First-principles data

heavily Tl-doped 4H-SiC (P6_3mc) with 2.78% substitution on the C sublattice (1.3×10²¹ cm⁻³), ordered neutral h-site dopants, 4 Si neighbors, undoped-host lattice (r2SCAN), site sym. 3m, w/o SOC | r²SCAN (remark: not checked against measurements; another form is close in energy, and other methods may prefer it) | calculated mean energy of the minority-spin Tl p level in the gap above the valence band edge 1.67 eV | calculated minority-spin Tl p gap-level bottom above the VBM 1.16 eV | calculated top of the minority-spin Tl p impurity band in the band gap, measured from the valence band maximum 2.40 eV | occupation of the minority-spin Tl p level in the band gap 75 % | percentage of the minority-spin Tl p in-gap level residing on the Tl atom 31 %